Calculated properties

Calculations on substitutional Ga on the As site near the interface of HfO2 on GaAs(110) (d = 3.1 Å from interface 1 on the GaAs side, upper GaAs (110) face contacting HfO2, 4×Ga coordination) with DFT-HSE06 (remark: one site in one model; a metastable level; this method missed its lab check; includes rebonding) yield a vertical level above valence band of GaAs (charge -1 to -2) of 0.98 eV, a relaxation energy after the vertical transition (charge -1 to -2) of 0.40 eV, a vertical level above valence band of GaAs (charge -2 to -1) of 0.27 eV, a relaxation energy after the vertical transition (charge -2 to -1) of 0.32 eV and a mass-weighted displacement ΔQ between the charge states (-1/-2) of 4.9 amu^½ Å.
Calculations on a substitutional Be impurity at the Cd site in zinc-blende CdS (F-43m, No. 216) with DD-RSH-CAM yield a transition level above valence band (+2/0) of 0.38 eV and a transition level below conduction band (+2/0) of 2.30 eV.
Calculations on an O atom (bonded to 2 In and 2 Zn; 2.61 Å from the defect) at an O vacancy with one H 2.4 Å away (charge -1; as H on metal; the missing O was bonded to 3 In and 1 Ga; the metals nearest to the vacant site are Ga at 1.4 Å, In at 1.9 Å, In at 2.1 Å, In at 2.5 Å and Ga at 3.4 Å) in amorphous InGaZnO4 (a-InGaZnO4) with DFT-r2SCAN (remark: not checked against measurements; a learned potential made the glass; it may ionize in a larger cell; metals trap two of the electrons, and in HSE06 such forms are almost never as stable as charge +1; without the cell's charged background, about 0.2 eV higher per unit of positive charge; with the core hole its sign may differ) yield an initial-state O 1s binding-energy shift (relative to its element's mean in the defect-free film) of -0.28 eV and an initial-state O 1s binding-energy shift (relative to the same atom without the defect) of -0.20 eV.
Calculations on the [0-11]-oriented step edge, as found on vicinal surfaces inclined toward (100), on the (211) face of W (Im-3m, No. 229) (no reconstruction, monolayer-high) with LDA on rescaled PBEsol geometries (remark: not checked against measurements; fitted to a few narrow terraces) yield a step-step repulsion coefficient A (in an energy per length of A/w² for terraces of width w) of -378 meV Å.
With LAK on r2SCAN geometries, we obtain for In-site-doped InP (F-43m) with 6.1×10²⁰ Mn atoms per cm³ (3.12% of that sublattice) (neutral dopants in periodic images, cell of undoped host at r2SCAN+rVV10, -43m, no SOC) (remark: not checked against measurements) a Fermi level below the valence band edge (undoped host with as many holes in rigid bands) of 0.166 eV and a density of states at the Fermi level (undoped host with as many holes in rigid bands) of 5.7e+21 per eV per cm³.
Calculations on the reaction W-O + H2O → W-OH + H-O of one molecule with one W-O bond in non-crystalline WO3 (attack on the W of an WO5 unit at one 1.76 Å bond chosen for a low saddle point, leaving O shared by 2 W with a bridging angle of 126°) with r2SCAN on r2SCAN+rVV10 geometries (remark: the same calculation in r2SCAN+rVV10 missed its lab check on reaction energies; a learned potential made the glass; other bonds change too; its cells are open ones, with large voids; the search is unsure in glasses with a metal) yield a reaction energy (from the free gas and the empty glass, negative if favourable) of -1.04 eV.
Calculations on interstitial Ti in BN (F-43m) (neutral) with PBEsol (partly with r2SCAN force constants) + T-matrix and Boltzmann transport (remark: the same calculation in r2SCAN missed its lab check; from a small supercell, whose images affect the defect strongly) yield a lattice thermal conductivity at 300 K (1e17 defects/cm³) of 864 W/(m K), a lattice thermal conductivity at 300 K (1e18 defects/cm³) of 829 W/(m K), a lattice thermal conductivity at 300 K (1e19 defects/cm³) of 633 W/(m K), a lattice thermal conductivity at 300 K (1e20 defects/cm³) of 283 W/(m K) and a lattice thermal conductivity at 300 K (1e21 defects/cm³) of 93.8 W/(m K).
With r2SCAN+rVV10, we obtain for a Cl atom (bonded to C of the surface) of reacted AlCl3 (split into AlCl2 (on O) and CH3Cl (with CH3 from the slab, with no bond to the surface)) on α-cristobalite SiO2(101) with 4.9 OCH3 per nm² (coverage 0.61 per nm²) (remark: other products may be lower) a bond length Cl-C (to the surface) of 1.79 Å and a height above the adsorbate-free surface's top heavy atom of 0.6 Å.
Calculations on the gas-phase reaction Zr(tBu)(OMe)3 → Zr(OMe)3 + tBu with a collision-limit estimate on PBE0-D3(BJ) (remark: not checked against measurements) yield a log10 of an upper bound on the high-pressure rate constant in s⁻¹ (300 °C) of -1.2 and a log10 of an upper bound on the high-pressure rate constant in s⁻¹ (400 °C) of 2.0.
Calculations on an O dangling bond (backed by one Hf) with added H near the interface of amorphous HfO2 on monolayer MoS2 (at a depth of 2.0 Å in amorphous HfO2 from interface 1) with HSE06+D3(BJ) (remark: one site in one model; a lower structure may be missing; not checked against measurements) yield a binding energy (positive if bound) relative to a free H atom (charge 0 before and after) of 5.33 eV, a binding energy (positive if bound) relative to a free H atom (Fermi level at the VBM of monolayer MoS2) of 4.39 eV, a binding energy (positive if bound) relative to a free H atom (Fermi level at mid-gap of monolayer MoS2) of 5.11 eV and a binding energy (positive if bound) relative to a free H atom (Fermi level at the CBM of monolayer MoS2) of 4.05 eV.
Calculations on the recoil ejection of I from the surface of H-terminated Si(111) (initially one H per surface Si) with 0.9 H atoms per nm² replaced by I (outermost I atom with 1 I-Si bond to the surface, recoil along the outward surface normal, 1.15 nm² cell, 0 K) with HSE06 on r2SCAN geometries (remark: the same calculation in r2SCAN missed its lab check on differences between elements' cohesive energies) yield a frozen-atom removal energy (to take neutral I far away with every atom frozen) of 3.08 eV.
Calculations on an O atom (bonded to 1 Ga and 2 Zn; 3.46 Å from the defect) at an O vacancy (charge 0; the missing O was bonded to 1 Ga and 3 Zn; nearest metals Zn at 1.4 Å, Zn at 1.8 Å, Zn at 2.1 Å, Ga at 2.2 Å and Ga at 3.5 Å) in amorphous Ga-Zn oxide (Ga:Zn = 1:1) with HSE06 on r2SCAN geometries (remark: such values missed their lab check; a learned potential made the glass) yield a quadrupole coupling C_Q of ¹⁷O of 4.51 MHz.
Calculations on (Sc, Mo)-codoped t-Hf0.5Zr0.5O2 (P42/nmc) with dopants on 12.5% and 6.25% of cation sites, respectively (stress-free, Hf13Zr13Sc4Mo2O64 SQS supercell, one configuration) with DFT-r2SCAN (remark: the same calculation in r2SCAN+rVV10 missed its lab check) yield an energy relative to the polar Pca21 phase of 14.2 meV per formula unit.
Calculations on the etch step Cl(g) → Cl (on its neighbour Si), with none of the surface's bonds parted (the first reaction of Cl• near the Ge-Si back bond of (*Si)2(*SiCl)GeCl) on Si0.5Ge0.5(100) (2×1) reconstruction with one Cl on each atom of the dimers (near the site: one Si atom starts bonded to Si at 2.35, Ge at 2.38, Ge at 2.40, Ge at 2.40 Å, 1.22 nm² cell) with r2SCAN+rVV10 (remark: its electronic state is in doubt; one random arrangement of the alloy; the etchant has already bound at the start; the saddle may be that of another motion; without the halogen atom's spin-orbit coupling) yield a zero-point correction to the transition-state energy (relative to the separated reactants) of 0.01 eV.
With r2SCAN+rVV10, we obtain for a surface Ta atom (bonded to 4 N, and to O and C of the adsorbate; 0.5 Å below the adsorbate-free surface's top heavy atom; one of 2 alike) beside intact adsorbed CO2 on TaN(100) (cubic, clean, distorted) (adsorbed at a surface density of 0.65 × 10¹⁴ per cm²) (remark: the thin slab distorts; the surface is metastable, as it has a lower form; a bond of the surface opens) a shortest bond length Ta-N of 2.23 Å, a longest bond length Ta-N of 2.34 Å, a bond length Ta-O (to the adsorbate) of 1.97 Å and a bond length Ta-C (to the adsorbate) of 2.27 Å.
With r2SCAN+rVV10 on rev-vdW-DF2 geometries, we obtain for an ordered monolayer of the sulfonic acid C6H6O3S (R-SO3H → RSO3* + H*, R = phenyl, H* on a surface anion) on adsorbate-free monoclinic HfO2(001) surface (remark: this kind of calculation missed its lab check; at one density or more, includes a rearrangement of the surface) a packing density with the lowest energy per molecule (out of 2.53 and 3.79) of 2.53 molecules/nm².